{"compound": "SnGeAs₄Te₈", "space_group": "No. 12", "method": "DFT (LDA)", "remark": "doubtful: it includes the strain energy of another functional's geometry", "enthalpy of mixing ΔH_mix from the R-3m end members GeAs₂Te₄ and SnAs₂Te₄ [meV/atom]": 4.026}